Computed values

Compound & Space group & Case & Method & Remark & ΔE$_{sub}$ [eV] \\
\hline
trigonal Pb$_4$CdSnTe$_6$ & P$\bar{3}$m1, no. 164 & In$_\text{Pb}$ center (site 2 of 2), sublattice concentration 1/12 & PET-OMat-S (machine-learned potential) & - & 0.3 \\
cubic Li$_4$Zn$_4$AsP$_3$ & P$\bar{4}$3m, no. 215 & Sn$_\text{As}$ center, sublattice concentration 1/4 & PBEsol+D3 & doubtful & 2.2 \\
trigonal Al$_2$Cu & P$\bar{3}$m1, no. 164 & Pd$_\text{Cu}$ center, sublattice concentration 1/9 & TPSS & doubtful: it includes the strain energy of another functional's geometry & -1.4 \\
trigonal NbWS$_3$Te & P3m1, no. 156 & Sb$_\text{Te}$ center, (0001) biaxial strain ε$_∥$ = +0.8% (ordered-cell indexing), 1 of 4 sublattice sites & MACE-MPA-0 (machine-learned potential) & doubtful: it includes the strain energy of another functional's geometry & 0.5 \\
alpha-PbF2 & Pnma & Au substituting for Pb, 1 in 8 & PET-OMat-S (machine-learned potential) & - & 5.0 \\
tungsten diselenide & - & Ga$_\text{W}$ center in a sheet, sublattice concentration 1/12 & SevenNet-l3i5 (machine-learned potential) & - & 1.4 \\
tetragonal barium tetrafluorostannate & P4/nmm, no. 129 & Ga$_\text{Sn}$ center, sublattice concentration 1/4 & vdW-DF & doubtful: it includes the strain energy of another functional's geometry & 0.9 \\
monoclinic TiNbSiGe & Cm, no. 8 & Ta$_\text{Ti}$ center, sublattice concentration 1/8 & DFT-PBE & - & 0.7 \\